First-principles data

intermetallic MgLaCuZn (F-43m), using the MgScCuZn cell parameters by LDA => near-Fermi-level density of states (DOS, window half-width ≈ 0.2 eV) 0.350 states/eV per atom, average vF 4.964 10⁵ m/s
NbSnS2Se2 (P-3m1), (0001) in-plane biaxial strain of +1.2% by r2SCAN => near-Fermi-level density of states (DOS, window half-width ≈ 0.2 eV) 0.375 states/eV per atom
Ti3VC2Ga2 (P3m1) by r2SCAN => near-Fermi-level density of states (DOS, window half-width ≈ 0.2 eV) 0.420 states/eV per atom
ZrIr2SSe5 (Cm) by LAK => near-Fermi-level density of states (DOS, window half-width ≈ 0.2 eV) 0.471 states/eV per atom